formula  system  functional  remark  defect level (+2/0) above E_V of a-HfO2 [eV]
near-interfacial V_O in an amorphous HfO2/Al2O3 bilayer, both layers amorphous  4.1 Å from interface 1 in a-Al2O3, coordinated by 3 Al  HISS  one site in one model; a nearby site is lower; a lower state of another sort isn't counted; a lower structure may be missing; the same calculation in HSE06 missed its lab check  4.64